Computed values

r²SCAN predicts that Co₂GeSi (No. 4) has a formation energy of -0.22 eV/atom.